Simulation summary

[rev-vdW-DF2//r2SCAN+rVV10] bare (100) face of copper, reaction MoCl5 → MoCl5* (between the inhibitors) at a full inhibitor layer of butanethiol (bound by BuSH → C4H9S* + ½ H2; 5.9 per nm²), less one molecule per cell,, A = 1.01 nm² per cell (remark: not checked against measurements; the inhibitors move aside, over an unknown barrier; the reference layer relaxed to a lower form): adsorbed-product state energy with respect to the isolated reactants = -1.67 eV
[r2SCAN+rVV10] amorphous TiO2 with 4.1 OH per nm², carrying the product of O-H* + MoCp2H2 → O-MoH(C5H5)2* + H2, reaction MoH(C5H5)2* + H2 → MoH2(C5H5)2* + H* (with that H on an atom that held the fragment, and then MoC10H12 leaves to the gas), 1.46 nm² cell (remark: not checked against measurements; one patch of a glass that a learned potential made): adsorbed-product state energy with respect to the isolated reactants = -0.76 eV, net reaction energy with reactants and products at infinite separation = 0.42 eV, desorption energy of the gaseous by-product = 1.18 eV
[RPBE//r2SCAN+rVV10] bare (110) face of tungsten, reaction C4H11O3Si* + H2O → Si(nBu)(OH)3 + OH* at a full inhibitor layer of butyltrihydroxysilane (bound by Si(nBu)(OH)3 → SiC4H11O3* + ½ H2; 5.4 per nm²), A = 1.48 nm² per cell (remark: r2SCAN+rVV10 missed its lab check on layers' densities and losses; other bonds change too): net reaction energy with reactants and products at infinite separation = -0.72 eV
[ωB97M-V//r2SCAN+rVV10] a-HfO2 (6.7 OH/nm²), reaction OH* + BuSH → SBu* + H2O (BuSH = butanethiol), A = 1.19 nm² per cell (remark: not checked against measurements; one patch of a glass that a learned potential made): adsorbed-product state energy with respect to the isolated reactants = -1.11 eV, net reaction energy with reactants and products at infinite separation = -0.11 eV, desorption energy of the gaseous by-product = 1.00 eV
[ωB97M-V//r2SCAN+rVV10] amorphous SiO2 with 4.1 OH per nm², reaction Co(CO)3(NO) → Co(CO)2(NO)* + CO, 1.45 nm² cell (remark: not checked against measurements; its electronic state is in doubt; one patch of a glass that a learned potential made; the slab has a lower form): adsorbed-product state energy with respect to the isolated reactants = 0.35 eV, net reaction energy with reactants and products at infinite separation = 0.47 eV, desorption energy of the gaseous by-product = 0.12 eV
[ωB97M-V//r2SCAN+rVV10] H-terminated Si(110) (one H per top-layer Si atom), reaction Si-H* + Si3H8 → Si-SiH3* + SiH3(SiH3), A = 1.25 nm² per cell (remark: not checked against measurements): adsorbed-product state energy with respect to the isolated reactants = -0.43 eV, net reaction energy with reactants and products at infinite separation = -0.19 eV, desorption energy of the gaseous by-product = 0.24 eV
[r2SCAN+rVV10] bare TiN(100), reaction [C7H8N]* + MoCl5 → Cl* + [C7H8N]MoCl4* at a full inhibitor layer of p-toluidine (bound by toluidine → C7H8N* + ½ H2; 5.6 per nm²), less one molecule per cell,, 1.78 nm² cell (remark: not checked against measurements; in the adsorbed product the ligand only bridges to the surface): adsorbed-product state energy with respect to the isolated reactants = -1.04 eV
[r2SCAN+rVV10] bare TaN(100), cubic phase, distorted, reaction Mo(cht)(CO)3 → MoC10H8O3* (in which its C bonds to the surface's N; Mo(cht)(CO)3 = tricarbonyl(cycloheptatriene)molybdenum), A = 1.54 nm² per cell (remark: not checked against measurements; a structure isn't fully relaxed; the ideal slab's distortion is peculiar to this cell): reaction energy from the separated reactants to the adsorbed products, with the surface annealed = -3.64 eV
[rev-vdW-DF2//r2SCAN+rVV10] OH-terminated disordered RuO2 layer on Ru(0001) at 3.8 OH/nm², modelling native ruthenium oxide, reaction MoO2Br2 → MoO2Br* + Br*, A = 1.57 nm² per cell (remark: not checked against measurements; its electronic state is in doubt; one patch of a glass that a learned potential made): adsorbed-product state energy with respect to the isolated reactants = -0.88 eV
[ωB97M-V//r2SCAN+rVV10] (0001) face of 4H-SiC with a single OH on every outermost silicon, reaction O-H* + Hf(MeCp)2Me(OMe) → O-Hf(MeCp)2(OMe)* + CH4 (Hf(MeCp)2Me(OMe) = methoxo(methyl)bis(methylcyclopentadienyl)hafnium), A = 0.98 nm² per cell (remark: not checked against measurements; on the hexagonally stacked one of this polytype's two terraces): adsorbed-product state energy with respect to the isolated reactants = -1.37 eV, net reaction energy with reactants and products at infinite separation = -1.16 eV, ΔE_rxn (separated reactants → separated products, surface annealed) = -1.66 eV, desorption energy of the gaseous by-product = 0.21 eV
[optB88-vdW//r2SCAN+rVV10] a-Al2O3 (7.2 OH/nm²), reaction O-H* + InMe3 → O-InMe2* + CH4 (InMe3 = trimethylindium) at a full inhibitor layer of (dimethylamino)trimethylsilane (bound by SiMe3(NMe2) + H* → SiC3H9* + C2H7N; 2.7 per nm²), A = 1.11 nm² per cell (remark: not checked against measurements; one patch of a glass that a learned potential made; the slab has a lower form): adsorbed-product state energy with respect to the isolated reactants = -2.10 eV
[RPBE//r2SCAN+rVV10] TiC(100) (clean surface), reaction MoOCl4 → MoCl4* + O*, A = 1.21 nm² per cell (remark: not checked against measurements): reaction energy from the separated reactants to the adsorbed products, with the surface annealed = -1.83 eV
[r2SCAN+rVV10] bare (110) face of molybdenum, reaction C8H17S* → C8H16 + SH* at a full inhibitor layer of 1-octanethiol (bound by OctSH → C8H17S* + ½ H2; 5.9 per nm²), A = 1.54 nm² per cell (remark: this method missed its lab check on layers' densities and losses): ΔE_rxn (adsorbed products) = 1.56 eV, reaction energy ΔE, products fully separated = 2.36 eV, desorption energy of the gaseous by-product = 0.80 eV
[optB88-vdW//r2SCAN+rVV10] amorphous MoO3 with 4.1 OH per nm² (a model of molybdenum's native oxide), reaction O-H* + Ru(tmm)(CO)3 → O-Ru(CO)3(tmm·H)* (Ru(tmm)(CO)3 = tricarbonyl(trimethylenemethane)ruthenium) at a full inhibitor layer of pyridine (bound by pyridine → C5H4N* + H*; 2.0 per nm²), less one molecule per cell,, 1.46 nm² cell (remark: not checked against measurements; one patch of a glass that a learned potential made): adsorbed-product state energy with respect to the isolated reactants = -1.12 eV
[rev-vdW-DF2//r2SCAN+rVV10] a-InGaZnO4 (6.9 OH/nm²), reaction Hf(OtBu)4 → Hf(OtBu)3* + OtBu* (with one of the surface's OH pulled off it and onto the Hf in the product's settled form; Hf(OtBu)4 = tetrakis(tert-butoxo)hafnium), A = 2.33 nm² per cell (remark: not checked against measurements; one patch of a glass that a learned potential made; the slab has a lower form): reaction energy from the separated reactants to the adsorbed products, with the surface annealed = -1.41 eV
[rev-vdW-DF2//r2SCAN+rVV10] bare Ru(0001), reaction [C4H10O3Si]H* + HfCp(NMe2)3 → [C4H10O3Si]Hf(C5H5)(NMe2)2* + HNMe2 (HfCp(NMe2)3 = (cyclopentadienyl)tris(dimethylamido)hafnium) at a full inhibitor layer of butyltrihydroxysilane (bound by Si(nBu)(OH)3 → SiC4H11O3* + ½ H2; 5.1 per nm²), less one molecule per cell,, 1.57 nm² cell (remark: not checked against measurements; a product has no bond to the surface, and might desorb; the reference layer relaxed to a lower form): adsorbed-product state energy with respect to the isolated reactants = 0.40 eV
[optB88-vdW//r2SCAN+rVV10] bare β-Mo2N(001), reaction SiMe3(NMe2) → SiMe3* + NMe2* (SiMe3(NMe2) = (dimethylamino)trimethylsilane), 1.44 nm² cell (remark: not checked against measurements; its electronic state is in doubt; r2SCAN+rVV10's magnetism here may be an artefact; the path was followed in a higher electronic state; the slab has a lower form): adsorbed-product state energy with respect to the isolated reactants = -1.19 eV
[ωB97M-V//r2SCAN+rVV10] hydrogen-passivated Si0.5Ge0.5(100)-(2×1) surface with a single H on every dimer atom, reaction Si-H* + Hf(NMe2)4 → Si-NMe2* + HfH(NMe2)3 (Hf(NMe2)4 = tetrakis(dimethylamido)hafnium), A = 1.22 nm² per cell (remark: not checked against measurements; one random arrangement of the alloy): adsorbed-product state energy with respect to the isolated reactants = -0.25 eV, desorption energy of the gaseous by-product = 0.53 eV
[r2SCAN+rVV10] bare Co(0001), reaction Ru(EtCp)(dmpd) → Ru(EtCp)* + dmpd* (Ru(EtCp)(dmpd) = (2,4-dimethylpentadienyl)(ethylcyclopentadienyl)ruthenium), 0.84 nm² cell (remark: not checked against measurements): adsorbed-product state energy with respect to the isolated reactants = -2.48 eV
[rev-vdW-DF2//r2SCAN+rVV10] native oxide of Co metal (wurtzite CoO(0001) model, 5.7 bridging OH groups per nm²), reaction O-H* + MoO2Cl2 → O-MoO2Cl* + HCl at a full inhibitor layer of acetylacetone (enol) (bound by Hacac + OH* → C5H7O2* + H2O; 2.8 per nm²), less one molecule per cell,, A = 1.40 nm² per cell (remark: not checked against measurements; other bonds change too; this method nearly closes the oxide's gap): adsorbed-product state energy with respect to the isolated reactants = -2.75 eV, net reaction energy with reactants and products at infinite separation = -2.25 eV
[optB88-vdW//r2SCAN+rVV10] GaN(0001) with 75% of the surface Ga atoms bearing OH and 25% bearing H2O, reaction O-H* + Ru(EtCp)2 → O-Ru(EtCp)* + EtCpH (Ru(EtCp)2 = bis(ethylcyclopentadienyl)ruthenium), A = 1.05 nm² per cell (remark: not checked against measurements; the polar slab has an unscreened field; the slab has a lower form): adsorbed-product state energy with respect to the isolated reactants = 0.55 eV, net reaction energy with reactants and products at infinite separation = 0.58 eV
[rev-vdW-DF2//r2SCAN+rVV10] bare (111) face of platinum, reaction Ru(EtCp)(NC4H4) → Ru(EtCp)* + NC4H4* (Ru(EtCp)(NC4H4) = (ethylcyclopentadienyl)(pyrrolyl)ruthenium), A = 1.07 nm² per cell (remark: not checked against measurements; its electronic state is in doubt): reaction energy from the separated reactants to the adsorbed products, with the surface annealed = -2.40 eV
[optB88-vdW//r2SCAN+rVV10] β-Si3N4(0001) with surface group densities of 6.0 nm⁻² (OH) and 6.0 nm⁻² (NH), reaction N-H* + Mo(PhEt)2 → N-Mo(PhEt)(PhEt·H)* (Mo(PhEt)2 = bis(ethylbenzene)molybdenum), A = 1.50 nm² per cell (remark: not checked against measurements; a structure isn't fully relaxed; the path runs on past a lower product; the slab has a lower form): adsorbed-product state energy with respect to the isolated reactants = 3.38 eV
[optB88-vdW//r2SCAN+rVV10] a-Ta2O5 (4.7 OH/nm²), reaction O-[C5H13O2Si]* + MoCl5 → O-MoCl4* + [C5H13O2Si]Cl at a full inhibitor layer of trimethoxy(propyl)silane (bound by Si(nPr)(OMe)3 + H* → SiC5H13O2* + CH4O; 1.6 per nm²), less one molecule per cell,, A = 1.27 nm² per cell (remark: not checked against measurements; one patch of a glass that a learned potential made; other bonds change too; the slab has a lower form): adsorbed-product state energy with respect to the isolated reactants = -0.81 eV, net reaction energy with reactants and products at infinite separation = 0.26 eV